Simulation summary

Task: estimate the TPSS result for KBiAlTaO6 (P4mm) (remark: doubtful: it includes the strain energy of another functional's geometry).
Answer: E_f -2.4 eV atom⁻¹

Q: What does PET-OMat-S (machine-learned potential) give for τ-MnAl (P4/mmm)?
A: The E_f is -0.3 eV atom⁻¹.
Measurements on MnAl (phase not stated) find a formation enthalpy of -0.225 eV/atom.

Task: estimate the PBEsol result for Li2S3 (Cmc21).
Answer: E_f -0.7 eV atom⁻¹

Q: What does r²SCAN give for ordered Mo0.5W0.5SSe (P3m1) (remark: doubtful: it includes the strain energy of another functional's geometry)?
A: The E_f is -0.8 eV atom⁻¹.

Q: What does BLYP give for Y2PtZn (P4/mmm)?
A: The E_f is -1.0 eV atom⁻¹.

Task: estimate the PBE+U result for RbKCoO2 (P212121).
Answer: E_f -1.4 eV atom⁻¹

Q: What does LDA give for ordered In0.5Ga0.5Sb (P3m1)?
A: The E_f is -0.1 eV atom⁻¹.

Q: What does RPBE give for W2CoSi (F-43m)?
A: The E_f is 0.1 eV atom⁻¹.

Task: estimate the LDA result for Sc2InN3 (P-3m1).
Answer: E_f -1.6 eV atom⁻¹

Task: estimate the r²SCAN result for ordered Hf0.2Zr0.8SSe (P3m1) (remark: doubtful: it includes the strain energy of another functional's geometry).
Answer: E_f -1.7 eV atom⁻¹

Q: What does AM05 give for Ag2CuAl (I-4m2)?
A: The E_f is -0.1 eV atom⁻¹.

Q: What does PBE+U give for AuFeZr2F11 (C2/m)?
A: The E_f is -3.3 eV atom⁻¹.

Q: What does PBEsol+D3(BJ) give for silica (P6322)?
A: The E_f is -2.7 eV atom⁻¹.
In the lab, SiO2 (alpha, P3121) shows a formation enthalpy of -910.94 kJ/mol (298 K).

Task: estimate the PET-MAD-S 1.6 (machine-learned potential) result for an isolated sheet of ordered W0.5Mo0.5S2.
Answer: E_f -0.8 eV atom⁻¹

Task: estimate the PBE+rVV10L result for HfTaTiN3 (Imm2) (remark: doubtful: it includes the strain energy of another functional's geometry).
Answer: E_f -1.6 eV atom⁻¹

Task: estimate the MS2 result for Sr2PbNbO6 (Fm-3m) (remark: doubtful: it includes the strain energy of another functional's geometry).
Answer: E_f -2.4 eV atom⁻¹

Task: estimate the rSCAN result for WSnSe4 (P3m1) (remark: doubtful: it includes the strain energy of another functional's geometry).
Answer: E_f -0.3 eV atom⁻¹

Task: estimate the revPBE+D3 result for Mg6S3Te2Se (P31m).
Answer: E_f -1.3 eV atom⁻¹

Q: What does LDA give for LaAgTi2O6 (P4/mmm)?
A: The E_f is -3.0 eV atom⁻¹.

Task: estimate the PBEsol result for BaSnNCl (R3m).
Answer: E_f -0.8 eV atom⁻¹

Task: estimate the PBE result for SrCdAsBr (Pmm2).
Answer: E_f -0.9 eV atom⁻¹

Task: estimate the AM05 result for HfMoN2 (P3m1).
Answer: E_f -1.1 eV atom⁻¹

Q: What does PBEsol give for HfTi3Ge2Si6 (P2) (remark: doubtful: it includes the strain energy of another functional's geometry)?
A: The E_f is -0.6 eV atom⁻¹.

Q: What does r²SCAN give for Sn2CdSeTe2 (P3m1)?
A: The E_f is -0.4 eV atom⁻¹.

Task: estimate the LDA result for ordered Hf0.25Zr0.75Se2 (P-4m2).
Answer: E_f -1.1 eV atom⁻¹

Task: estimate the r²SCAN result for InGaAlP3 (P3m1).
Answer: E_f -0.5 eV atom⁻¹

Q: What does PBEsol give for CaSc2Ge2 (P4mm)?
A: The E_f is -0.4 eV atom⁻¹.

Q: What does LDA give for ordered W0.5Mo0.5Se3 (P4/mmm) (remark: doubtful: it includes the strain energy of another functional's geometry)?
A: The E_f is 0.2 eV atom⁻¹.

Q: What does SevenNet-l3i5 (machine-learned potential) give for HfSi7C8 (P3m1)?
A: The E_f is -0.2 eV atom⁻¹.

Task: estimate the PET-MAD-S 1.6 (machine-learned potential) result for GaSn4 (Ccce) (remark: doubtful: it relaxed to a cell whose proportions differ from the given one's by over 8%).
Answer: E_f 0.2 eV atom⁻¹

Task: estimate the optB88-vdW result for Pb2TiSnO6 (Pmm2).
Answer: E_f -2.1 eV atom⁻¹

Task: estimate the PET-OMat-S (machine-learned potential) result for WVS2Se2 (P-6m2) (remark: doubtful: it includes the strain energy of another functional's geometry).
Answer: E_f -0.7 eV atom⁻¹